crystal  case  theory  remark  net Bader charge of that nitrogen atom [e]
N on O's site in amorphous In-Ga-Zn oxide (In:Ga:Zn = 3:1:2)  charge 0, with N bonded to Zn at 1.92 Å, Zn at 1.92 Å, In at 2.07 Å  r²SCAN  a learned potential made the glass  -1.13